the gas-phase reaction Zn(NEtMe)2 → Zn(NEtMe) + NEtMe was studied in PBE0-D3(BJ), where its Zn-N distance to the leaving ligand in the reactant equals 1.795 Å, its total Wiberg-Mayer bond order to the leaving ligand equals 0.53, its relaxed force constant of the bond that breaks equals 357 N/m, its Bader charge on the leaving ligand in the reactant equals -0.53 e and its electronic dissociation energy to unrelaxed fragments equals 298 kJ/mol. the gas-phase reaction Zn(NHtBu)2 → Zn(NHtBu) + NHtBu was studied in PBE0-D3(BJ), where its Zn-N distance to the leaving ligand in the reactant equals 1.796 Å, its total Wiberg-Mayer bond order to the leaving ligand equals 0.56, its relaxed force constant of the bond that breaks equals 326 N/m, its Bader charge on the leaving ligand in the reactant equals -0.53 e and its electronic dissociation energy to unrelaxed fragments equals 336 kJ/mol. the gas-phase reaction ZnMe2(NMe3) → ZnMe2 + NMe3 was studied in PBE0-D3(BJ), where its Zn-N distance to the leaving ligand in the reactant equals 2.387 Å, its total Wiberg-Mayer bond order to the leaving ligand equals 0.07, its relaxed force constant of the bond that breaks equals 24 N/m, its Bader charge on the leaving ligand in the reactant equals 0.06 e and its electronic dissociation energy to unrelaxed fragments equals 56 kJ/mol. the gas-phase reaction ZnH(NMe2) → ZnH + NMe2 was studied in PBE0-D3(BJ), where its Zn-N distance to the leaving ligand in the reactant equals 1.802 Å, its total Wiberg-Mayer bond order to the leaving ligand equals 0.44, its relaxed force constant of the bond that breaks equals 354 N/m, its Bader charge on the leaving ligand in the reactant equals -0.55 e and its electronic dissociation energy to unrelaxed fragments equals 293 kJ/mol. the gas-phase reaction ZnMe2(NH2Me) → ZnMe2 + MeNH2 was studied in PBE0-D3(BJ), where its Zn-N distance to the leaving ligand in the reactant equals 2.346 Å, its total Wiberg-Mayer bond order to the leaving ligand equals 0.09, its relaxed force constant of the bond that breaks equals 27 N/m, its Bader charge on the leaving ligand in the reactant equals 0.07 e and its electronic dissociation energy to unrelaxed fragments equals 50 kJ/mol. the gas-phase reaction ZnEt2(NHMe2) → ZnEt2 + HNMe2 was studied in PBE0-D3(BJ), where its Zn-N distance to the leaving ligand in the reactant equals 2.324 Å, its total Wiberg-Mayer bond order to the leaving ligand equals 0.09, its relaxed force constant of the bond that breaks equals 31 N/m, its Bader charge on the leaving ligand in the reactant equals 0.07 e and its electronic dissociation energy to unrelaxed fragments equals 61 kJ/mol.